Calculated properties

Compound, Space group, Functional, Cell volume per atom [A^3/atom]
BaCdOSe, P63mc, PBEsol, 24.7
YTiNb2Ge2, P4mm, HSEsol, 18.6